First-principles data

BEEF-vdW predicts that CrV2CN2 (Fmmm) (+1% biaxial strain in the (001) plane, other dimensions held) has an average DOS within approximately ±0.4 eV of the Fermi level of 0.716 states/eV per atom and a maximum atom-resolved spin moment of 1.587 Bohr magnetons. r2SCAN+SOC gives Au6Sn2Bi3Sb (Amm2) an average DOS within approximately ±0.4 eV of the Fermi level of 0.413 states/eV per atom. SG4 predicts that Co₄FeCr₃ (P2₁/m, #11) has an average DOS within approximately ±0.4 eV of the Fermi level of 1.087 states/eV per atom. SG4 predicts that Re₂VWTe₈ (Imm2, #44) (remark: doubtful: the average over energy may be far from the value at the Fermi level itself, and can even change the other way) has an average DOS within approximately ±0.4 eV of the Fermi level of 0.610 states/eV per atom. r2SCAN gives Al₇InN₂As₆ (Pmm2, #25) an average DOS within approximately ±0.4 eV of the Fermi level of 0.104 states/eV per atom. AM05 predicts that Al₂FeLa₃O₉ (Cmmm, #65) ([010] axis strained uniaxially by -1.6%) has an average DOS within approximately ±0.4 eV of the Fermi level of 0.197 states/eV per atom, a spin polarization near the Fermi level of -31.40 % and a maximum atom-resolved spin moment of 3.387 Bohr magnetons. r2SCAN predicts that Hf₇TaN₄ (P3m1, #156) ((0001) plane strained biaxially by +1.6%, remaining dimensions unchanged) has an average DOS within approximately ±0.4 eV of the Fermi level of 0.516 states/eV per atom, an energy difference ΔE with respect to the unstrained lattice of 11.36 meV/atom and an average in-plane normal stress (+ tensile, − compressive) of 7.313 GPa. r2SCAN gives CoAu2CuSn2 (C2/m) an average DOS within approximately ±0.4 eV of the Fermi level of 0.554 states/eV per atom and a maximum atom-resolved spin moment of 1.447 Bohr magnetons.